Calculated properties

Pt2Mo-type VNi2 by rev-vdW-DF2 (remark: doubtful: it includes the strain energy of another functional's geometry) => formation energy -0.26 eV/atom